First-principles data

HSE gives monoclinic Zn2Ge2SbP3 (space group C2, No. 5) a magnetic moment per atom of 0.00 μB per atom.
r2SCAN, of the electrons alone, at long wavelengths gives monoclinic sodium lithium vanadium oxide NaLiV2O6 (space group C2/c, No. 15) a refractive index of 1.857 and an optical birefringence of 0.190.